First-principles data

formula  space group  case  functional  result
C4Cl6Ge2O4Ru  P21/c  -  HSE06+D3  calculated min. direct gap 4.431 eV
ZnCd3Te4  Pm-3m  -  DFT-PBEsol  D(E) averaged from about 0.2 eV below to about 0.2 eV above EF 0.553 states/eV per atom; VRH shear modulus G 22.57 GPa; Young's modulus (Voigt–Reuss–Hill average) 59.94 GPa; elastic modulus C11 106.5 GPa; elastic modulus C12 33.69 GPa; elastic modulus C44 16.22 GPa
Li2CaZrAs4  P4mm  -  DFT-PBEsol  D(E) averaged from about 0.2 eV below to about 0.2 eV above EF 0.335 states/eV per atom
NaAlSi  P4/nmm  +2% biaxial strain in the (001) plane  DFT (r2SCAN)  D(E) averaged from about 0.2 eV below to about 0.2 eV above EF 0.127 states/eV per atom; elastic strain energy 5.532 meV/atom; average in-plane stress (tensile positive) 2.073 GPa
Zr4N2O5  I4cm  +2% equibiaxial strain in (110)  DFT (r2SCAN)  atomic volume 12 Å³/atom
MgCdZn4Se6  P3m1  -0.75% [1-100] uniaxial strain  GLLB-SC  hole effective mass mh* harmonically averaged over directions 0.466 m_0
SnSi3O6  R3  R3 configuration, 46% heteroatomic pairs  hybrid DFT (HSE06)  calculated energy gap 2.6 eV
Mg2PbZnTe4  Pm  +1.5% uniaxial deformation along [100], cell otherwise fixed  DFT-PBEsol  median photon energy of the optical transitions 3.729 eV; elastic strain energy 0.869 meV/atom; stress along the uniaxial loading direction (positive for tension) 0.594 GPa